{"formula": "ZnO", "case": "magnesium-for-zinc substitution complexed with a missing zinc atom, charge 0, spin 1, about C1 symmetry, nucleus: Zn with 4 O at 1.94 to 2.01 Å, 2.01 Å from the atom with the most spin", "xc": "DD-PBE0 on HSE06 geometries", "remark": "the isotropic part lacks core polarization", "a_iso(⁶⁷Zn) [MHz]": -9.56, "axial component (A∥ − A_iso)/2 of the ⁶⁷Zn hyperfine tensor [MHz]": -0.94}
{"formula": "InGaZnO4 in the amorphous state", "case": "Zn atom (bonded to 4 O; 3.65 Å from the defect) at an O vacancy (charge +2; the missing O was bonded to 1 In, 1 Ga and 1 Zn; nearest metals Zn at 2.3 Å, In at 2.6 Å, Ga at 2.7 Å, Zn at 3.2 Å and In at 3.4 Å)", "xc": "HSE06 on r²SCAN geometries", "remark": "such values missed their lab check; a learned potential made the glass", "⁶⁷Zn quadrupole coupling C_Q (eQV_zz/h) [MHz]": 16.5}
{"formula": "bare C54-TiSi2(001)", "case": "reaction C3H9Si* + H2O → C3H10Si + OH* at a full inhibitor layer of (dimethylamino)trimethylsilane (bound by SiMe3(NMe2) → SiC3H9* + C2H6N*; 1.3 per nm²), 1.57 nm² cell", "xc": "rev-vdW-DF2//r²SCAN+rVV10", "remark": "r2SCAN+rVV10 missed its lab check on layers' densities and losses; the slab has a lower form", "reaction barrier from the adsorbed state [eV]": 0.57, "ETS − E(separated reactants) [eV]": -0.08, "ΔE, separated reactants → adsorbed products [eV]": -1.28, "overall energy change of reaction from isolated reactants to isolated products [eV]": -0.64, "desorption energy of the gaseous by-product [eV]": 0.64}
{"formula": "amorphous In-Ga-Zn oxide (In:Ga:Zn = 1:3:2)", "case": "O atom (bonded to 2 Ga at 1.83 to 1.84 Å), defect-free, quenched sample 3", "xc": "DFT-r2SCAN", "remark": "such values missed their lab check; a learned potential made the glass", "oxygen-17 quadrupolar coupling C_Q [MHz]": 4.41, "asymmetry parameter of the nuclear quadrupole interaction": 0.77}
{"formula": "amorphous In-Zn oxide (In:Zn = 2:1)", "case": "O atom (bonded to 1 In and 2 Zn; to 2 In and 2 Zn without the defect; 3.34 Å from the defect) at an O vacancy (charge +2; the missing O was bonded to 3 In; nearest metals In at 2.2 Å, In at 2.4 Å, In at 2.6 Å, In at 3.2 Å and Zn at 3.3 Å)", "xc": "DFT-r2SCAN", "remark": "not checked against measurements; a learned potential made the glass; without the cell's charged background, about 0.2 eV higher per unit of positive charge; with the core hole its sign may differ", "initial-state ΔBE(O 1s) vs. the O mean in the defect-free film [eV]": 0.10, "O 1s BE shift (initial state only, same atom, defective minus pristine) [eV]": 0.20}
{"formula": "gas-phase dissociative ionization e⁻ + CF2CFCF2 → CF2=C=CF2 + F⁺ + 2 e⁻", "case": "parent molecule: pentafluoroallyl radical", "xc": "B2GP-PLYP-D3(BJ)//ωB97X-D3(BJ)", "remark": "not checked against measurements", "Eth (thermochemical, 0 K) [eV]": 19.97}
{"formula": "Cu2O(100) with 5.6 bridging OH per 100 Å² (model for the native oxide on copper)", "case": "reaction [C4H9O3P]H* + MoCl5 → [C4H9O3P]MoCl4* + HCl at a full inhibitor layer of butylphosphonic acid (bound by BuPO3H2 + OH* → PC4H10O3* + H2O; 5.6 per nm²), less one molecule per cell,, supercell area of 1.43 nm²", "xc": "optB88-vdW//r²SCAN+rVV10", "remark": "not checked against measurements; from a constrained structure, not a true saddle; its electronic state is in doubt; the adsorbed precursor is ionized, so this holds only at about one per cell; the reference layer relaxed to a lower form; the true top may be higher", "reaction barrier from the adsorbed state [eV]": 2.16}
{"formula": "TiN", "sg": "Fm-3m", "case": "manganese diffusion via vacancies, occupying the N lattice site, associated with a missing N atom", "xc": "PBEsol on r²SCAN geometries", "remark": "not checked against measurements", "solute–vacancy binding enthalpy at 0 K (positive when the pair is bound) [eV]": 0.22}
{"formula": "Hf2Si", "sg": "I4/mcm", "xc": "r²SCAN + Boltzmann transport", "remark": "this method missed its lab check", "electron mean free path λ along a at 295 K, from the ρλ product and the phonon-limited resistivity [nm]": 9.53, "phonon-limited electron mean free path at 295 K along the c axis, calculated as ρλ divided by the phonon-limited resistivity [nm]": 8.74, "electron mean free path along [100], weighted by contribution to the current, at 295 K [nm]": 11.0, "current-weighted average electronic mean free path in the c direction at 295 K [nm]": 10.3}
{"formula": "F–Si bond scission of SiF* to F* + Si* over the Si termination of tetragonal WSi2(112)", "xc": "harmonic transition-state theory on rev-vdW-DF2", "remark": "this method missed its lab check on barriers; the surface itself rearranges", "log10(kf/s⁻¹) at 200 °C": 5.9, "log10(kf/s⁻¹) at 300 °C": 7.1, "log10(kf/s⁻¹) at 400 °C": 8.0, "log10 of the reverse rate constant in s⁻¹ at 300 °C, per site at unit coverages": 1.3}
{"formula": "InP", "case": "aluminum interstitial defect, dopant-favourable growth limit, μ_Al − μ_Al(elemental) = -0.76 eV", "xc": "r²SCAN+rVV10 with HSE06 band edges", "remark": "a lower state may be missing; not checked against measurements", "formation energy in the +2 charge state with the Fermi level at the valence band maximum [eV]": 1.18, "formation energy in the +1 charge state with the Fermi level at the valence band maximum [eV]": 2.30}
{"formula": "hydrogenated amorphous silicon carbon nitride (SiCN:H) with 39 at.% H (model composition Si36N22C28H54)", "case": "reaction Si-CH3 + HF → Si-F + CH4 of one molecule with one Si-CH3 bond, one site picked for a low-lying product, d(Si–C) = 1.85 Å, attacked Si bound to 2 N + 2 C, leaving C to 3 H + 1 Si, ∠Si–C–X = 108°, 110°, 114°", "xc": "r²SCAN on r²SCAN+rVV10 geometries", "remark": "the same calculation in r2SCAN+rVV10 missed its lab check on reaction energies; the glass is a bond-switching model", "energy change on reaction (starting from the free gas and the empty glass, by-product lost to the gas phase, negative if energetically favoured) [eV]": -2.37}
{"formula": "transformation of H2O plus Ge(OH)2(GeH3)2 into GeH4 plus Ge(OH)3(GeH3) under aqueous conditions", "case": "un-ionized molecules at 1 M in pure water, without explicit solvation", "xc": "ωB97M-V/C-PCM//B3LYP-D4", "remark": "checked against only a few measurements", "G(products) − G(reactants) at 25 °C [kJ/mol]": -28.3}
{"formula": "dissociation of adsorbed AlH3F into adsorbed AlH3 and F on W(110)", "xc": "rev-vdW-DF2", "remark": "this method puts whole depositions too far uphill", "energy of reaction with all species adsorbed separately [eV]": 0.96}
{"formula": "interstitial O in amorphous Ga2O3", "case": "at a site where it rests at charge 0 as a peroxide ion, with O bonded to Ga at 1.97 Å, Ga at 1.98 Å, and O bonded to Ga at 1.94 Å, Ga at 1.95 Å, Fermi level at the conduction band minimum, against ½O2", "xc": "DFT-HSE06", "remark": "a learned potential made the glass; not checked against measurements, and a related check on crystals missed; one site in one model", "E^f (q = 0) [eV]": 0.96, "E^f (q = -2) [eV]": -2.19}
{"formula": "Rh(111) (one adatom)", "case": "reaction RhCl2(CO)2* → RhCl2(CO)2(g) at the added Rh atom (originally bonded to 3 Rh), cell area 1.55 nm²", "xc": "rev-vdW-DF2//r²SCAN+rVV10", "remark": "not checked against measurements; its electronic state is in doubt; r2SCAN+rVV10's magnetism here may be an artefact", "desorption energy (E_des) of the etch product [eV]": 5.04}
{"formula": "bare (0001) face of ruthenium", "case": "reaction Hf(MeCp)2Me(OMe) → C14H19HfO* + H* (by C-H scission; Hf(MeCp)2Me(OMe) = methoxo(methyl)bis(methylcyclopentadienyl)hafnium) at a full inhibitor layer of acetic acid (bound by AcOH → C2H3O2* + ½ H2; 7.6 per nm²), less one molecule per cell,, supercell area of 1.57 nm²", "xc": "optB88-vdW//r²SCAN+rVV10", "remark": "not checked against measurements; a product has no bond to the surface, and might desorb", "ΔE, separated reactants → adsorbed products [eV]": 0.41}
{"formula": "reaction Pt(CH3C(O)CHC(CH2)O)(acac)* → Pt(acac)* + CH3C(O)CHC(CH2)O* on Si-terminated PtSi(011) (axes b < a < c)", "case": "acac: acetylacetonate", "xc": "harmonic transition-state theory on rev-vdW-DF2", "remark": "this method missed its lab check on barriers; the barrier may be far too high, as the path may not begin at the reactant's lowest pose", "log10(kf/s⁻¹) at 200 °C": 8.6, "log10(kf/s⁻¹) at 300 °C": 9.5, "log10(kf/s⁻¹) at 400 °C": 10.1, "log10 of the reverse rate constant in s⁻¹ at 300 °C, per site at unit coverages": -0.5}
{"formula": "S vacancy in the near-interface region of amorphous HfO2 on a single MoS2 layer", "case": "1.5 Å into the monolayer MoS2 from interface 2, at a site bonded to 3 Mo, Fermi level at the VBM of monolayer MoS2, against orthorhombic S8", "xc": "HSE06+D3(BJ)", "remark": "one site in one model; not checked against measurements", "defect formation energy E_f for q = +1 [eV]": 3.35, "defect formation energy E_f for q = 0 [eV]": 3.53, "defect formation energy E_f for q = -2 [eV]": 6.97}
{"formula": "beta-Si3N4", "sg": "P63/m", "case": "Ti on Si's site, charge -2, spin 1, about Cs symmetry, nucleus: Si with 4 N at 1.67 to 1.76 Å, 3.32 Å from the atom with the most spin, mean of 2 alike", "xc": "r²SCAN on HSE06 geometries", "Voronoi spin population of the atom [electrons]": 0.007}
{"formula": "interfacial W at coincident Mo(110)/Ru(0001)", "case": "1 solute per 1.05 nm², 15:16 surface unit cell match, twist angle 24.7°, Ru strain 3% and 0.9%", "xc": "RPBE", "remark": "the same calculation in r2SCAN missed its lab check; an idealized interface, with no sites tried inside the Ru", "free-surface minus interface segregation energy per solute atom (Rice-Wang, negative = embrittling), with the solute on the Mo fracture surface [eV]": 0.00}
{"formula": "vacancy-compensated Gd-doped Pca2₁ ZrO2, Gd on 6.25% of cation sites and vacancies on 1.56% of O sites", "case": "(001)-oriented film at +1% biaxial strain, single Zr30Gd2O63 special quasirandom structure", "xc": "r²SCAN+rVV10", "mean Bader net atomic charge on gadolinium [e]": 2.22, "mean Bader net atomic charge on zirconium [e]": 2.69, "mean Bader net atomic charge on oxygen [e]": -1.35}
{"formula": "germanium (100)-(2×1) with a single chlorine on each dimer atom", "case": "etch step (*Ge)GeCl3 + *Ge-Cl → *Ge-*Ge + GeCl4(g), where the two that stay were already bonded before the step (GeCl4 leaving, with a neighbour's Cl; once the site has reacted with 2 HCl), cell area 1.28 nm²", "xc": "transition-state theory on rev-vdW-DF2//r²SCAN+rVV10", "remark": "r2SCAN+rVV10 missed its lab check on barriers; includes the strain of a crowded layer", "base-10 logarithm of the rate constant over the barrier, in s⁻¹, at 25 °C": -2.8, "base-10 logarithm of the rate constant over the barrier, in s⁻¹, at 250 °C": 4.2, "base-10 logarithm of the rate constant over the barrier, in s⁻¹, at 600 °C": 7.9}
{"formula": "BN", "sg": "F-43m", "case": "phosphorus interstitial defect, 1E20 defects/cc, defect charge +1, free-carrier scattering off", "xc": "r²SCAN + T-matrix and Boltzmann transport", "remark": "this method missed its lab check on dopants that give free carriers; the defect's scattering is probably a little low", "κL reduction at room temperature [%]": 70, "excess thermal resistivity at room temperature [m K/kW]": 2.8}
{"formula": "extra O atom at an interstitial site near the amorphous SiO2/amorphous InGaZnO4 interface", "case": "site in a-InGaZnO4 at 1.1 Å from interface no. 2, bound to 3 In in the +2 state and to 1 Ga plus 2 Zn in the -2 state", "xc": "DFT-HSE06", "remark": "one site in one model; the defect moves or rebonds away from this site; this method missed its lab check", "U_eff = E(q+1) + E(q−1) − 2E(q) at q = 0 [eV]": 0.87}
{"formula": "rutile SnO2", "sg": "P42/mnm", "case": "nitrogen-for-oxygen substitution complexed with a tantalum-for-tin substitution, charge 0, atom: N with 1 Ta at 1.89 Å and 2 Sn at 2.06 to 2.09 Å, part of the defect", "xc": "HSE06 ΔSCF on r²SCAN geometries", "remark": "such values missed their lab check", "N 1s core-level binding energy shift relative to substitutional N on the O site in charge state -1 [eV]": 0.94}
{"formula": "the gas-phase reaction SiBr3CH3 → SiBr2CH2 + HBr", "xc": "PBE0-D3(BJ)", "molar reaction enthalpy at 298 K [kJ/mol]": 335.0, "reaction entropy change, ΔSr, at 298 K and 1 bar [J/(mol K)]": 153}
{"formula": "COS on O-precovered Ir(111) (quarter monolayer, fcc hollows, 2×2 periodicity)", "case": "non-dissociative adsorption, θ = 0.98 nm⁻²", "xc": "r²SCAN+rVV10", "remark": "not checked against measurements; at best metastable, as a reacted form is lower in r2SCAN+rVV10", "adsorption energy (negative if bound) [eV]": -1.15}
{"formula": "asymmetric Σ17 61.9° (1 -5 5)/(-7 -1 1) GB in fluorite-type CoSi2 with interstitial O", "case": "position 70 in the MLIP stability order of 77 sites (most stable = 1), coverage of 0.99 solute atoms per nm²", "xc": "PBEsol + Landauer transport", "remark": "the same calculation in r2SCAN missed its lab check on pure metals' clean boundaries; may depend on the cell's size; may not be converged", "excess specific resistance relative to the clean boundary [fΩ m²]": 0.050, "resistance–area product (RA) [fΩ m²]": 2.91, "average probability that an electron coming from the (1 -5 5) grain is reflected [%]": 70.1, "average probability that an electron coming from the (-7 -1 1) grain is reflected [%]": 69.9, "Landauer–Büttiker conductance per unit area [×10¹⁵ S/m²]": 0.2408}
{"formula": "SnH2Cl + H⁺ dissociation channel of isolated SnH3Cl⁺", "xc": "ωB97M-V//ωB97X-D3(BJ)", "remark": "not checked against measurements", "dissociation energy at 0 K [eV]": 5.93}
{"formula": "alpha-Al2O3", "sg": "R-3c", "case": "chlorine-for-oxygen substitution complexed with a nitrogen-for-oxygen substitution, charge +2, atom: Cl with 1 N at 1.80 Å and 3 Al at 2.14 to 2.30 Å, part of the defect", "xc": "DFT-r2SCAN", "ground-state q_Bader(Cl) [e]": -0.43}
{"formula": "surface reaction BH(ads) → B(ads) + H(ads) on Co(0001)", "xc": "harmonic transition-state theory on rev-vdW-DF2", "remark": "this method missed its lab check on barriers", "log10(kf/s⁻¹) at 200 °C": 6.7, "log10(kf/s⁻¹) at 300 °C": 7.8, "log10(kf/s⁻¹) at 400 °C": 8.6, "log10 of the reverse rate constant in s⁻¹ at 300 °C, per site at unit coverages": 10.3}